First-principles data

crystal & symmetry & system & method & remark & result \\
\hline
Pd$_2$Ag$_2$Al & I4/mmm & (110) surface plane, 8.2 Å film & r²SCAN+SOC & - & surface energy 1.31 J/m2 \\
Ba2Ag & P-3m1 & - & HSE06 hybrid DFT & doubtful & mean Fermi velocity 3.752 10⁵ m/s \\